Within DD-PBE0 on HSE06 geometries, a vacant O site (VO) in bixbyite Y₂O₃ (charge -1, spin 1/2, about C1 symmetry, nucleus: Y with 5 O at 2.25 to 2.37 Å, with the most spin) (remark: hardly checked against measurements for such a metal; the orbital term is left out, and may be large; the isotropic part lacks core polarization) is found to have a ⁸⁹Y isotropic hyperfine coupling constant of -27.0 MHz and an anisotropic ⁸⁹Y hyperfine parameter b (A∥ = a + 2b) of -3.88 MHz.